## tetragonal Ca2NiPd3Ga4 (P-4m2)
r2SCAN meta-GGA results
magnetic polarization J: 0.014 T
Fermi-level spin polarization: 1 %

## orthorhombic Eu3In2P4 (Pnnm)
r²SCAN+rVV10 results
magnetic polarization J: 1.10 T
Fermi-level spin polarization: 71 %

## tetragonal Ta2Co2RuIrZn2 (P-4m2)
r2SCAN meta-GGA results
magnetic polarization J: 0.008 T
Fermi-level spin polarization: -16 %

## tetragonal YHfCo2 (P4/mmm)
r2SCAN meta-GGA results
magnetic polarization J: 0.22 T
Fermi-level spin polarization: 47 %